DFT results

Formula  Case  Theory  Remark  Result
surface reaction Si₂H₆* + Br* → SiH₃SiH₂* + HBr* on an Si/Ti-terminated C54-TiSi₂(131) slab in the a < b < c axis setting  -  optB88-vdW//rev-vdW-DF2  not checked against measurements; an adsorbate has partly split  ΔrE for separately adsorbed species 1.25 eV
MgO  Ti at the Mg position paired with B at the Mg position (TiMg–BMg), charge -1, spin 1, about Cs symmetry, nucleus: O with 5 Mg at 1.96 to 2.06 Å, 4.79 Å from the atom with the most spin  PBEsol on HSE06 geometries  -  ¹⁷O isotropic hyperfine coupling constant -25.5 MHz; electron–nuclear dipolar coupling constant T for ¹⁷O (A∥ = A_iso + 2T) -3.44 MHz; e²qQ/h for ¹⁷O 1.19 MHz; N↑ − N↓ in the atom's Voronoi cell 0.052 electrons